Computed values

TiCpCl adsorbed on Si/Ti-terminated Ti5Si3(0001) | rev-vdW-DF2 (remark: the program warned about an electronic state) | longest C-C bond length within the adsorbate: 1.54 Å | Ti-Cl bond length within the adsorbate: 2.47 Å
Co(CH₂CHCH₂)(CO)₃* on Co/Si-terminated CoSi(100) precovered with 2.6 CH₂CHCH₂/nm², 1.56 nm² cell | rev-vdW-DF2 | longest C-C bond length within the adsorbate: 1.46 Å | longest C-O bond length within the adsorbate: 1.28 Å